* K₂HfSe₃ (Cmcm, no. 63): r2SCAN+rVV10 electron mass (along c) 0.23 m_e, electron mass (along a) 1.7 m_e, electron mass (along b) 5.6 m_e
* C12H10O16Tb2 (P-1): r2SCAN+rVV10 electron mass (at 20° from [10−1]) 3.5 m_e, electron mass (at 14° from [101]) 10 m_e, electron mass (at 14° from the normal to the ac plane) 23 m_e
* Ra₃ZnGe₂O₈ (P-3m1, no. 164): r2SCAN electron mass (in the ab plane) 0.32 m_e, electron mass (along c) 0.35 m_e
* CsNdTe₂ (R-3m, no. 166): r2SCAN+rVV10 electron mass (in the ab plane) 0.41 m_e, electron mass (along c) 0.64 m_e
* K₃Mg₂H₇ (I4/mmm, no. 139): r2SCAN electron mass (in the ab plane) 0.65 m_e, electron mass (along c) 0.90 m_e
* TlCdHfF₇ (Cmcm, no. 63): r2SCAN electron mass (along c) 0.72 m_e, electron mass (along a) 1.2 m_e, electron mass (along b) 1.2 m_e
* C₁₀H₁₄Cl₆N₄Sn (P-1, no. 2): r2SCAN+rVV10 electron mass (along [1−10]) 0.79 m_e, electron mass (at 16° from [10−1]) 3.7 m_e, electron mass (at 9° from [111]) 4.5 m_e
* Mn2AtBr3 (P-3m1): r2SCAN+U+rVV10 electron mass (in the ab plane) 1.2 m_e
* Li3LaSb2 (P-3m1): r2SCAN electron mass (in the ab plane) 0.31 m_e, electron mass (along c) 0.43 m_e
* orthorhombic iron disulfide: r2SCAN electron mass (along a) 1.4 m_e, electron mass (along b) 1.5 m_e, electron mass (along c) 1.6 m_e
* Sm3AgSiS7 (P63): r2SCAN electron mass (in the ab plane) 1.4 m_e, electron mass (along c) 0.61 m_e
* C16H18N2O9 (P1): r2SCAN+rVV10 electron mass (at 2° from a) 2.6 m_e, electron mass (at 4° from the normal to the ac plane) 10 m_e
* AcScIrO₆ (P312, no. 149): r2SCAN electron mass (in the ab plane) 7.4 m_e, electron mass (along c) 6.6 m_e
* Mg₃ZnO₄ (R-3m, no. 166): r2SCAN electron mass (in the ab plane) 0.36 m_e, electron mass (along c) 0.42 m_e
* C8H12ClCu (P-1): r2SCAN+rVV10 electron mass (at 28° from [101]) 1.5 m_e, electron mass (at 13° from [10−1]) 7.2 m_e, electron mass (at 8° from the normal to the ac plane) 19 m_e
* Ca₂Al₂Se₅ (P-3m1, no. 164): r2SCAN+rVV10 electron mass (in the ab plane) 0.19 m_e, electron mass (along c) 0.51 m_e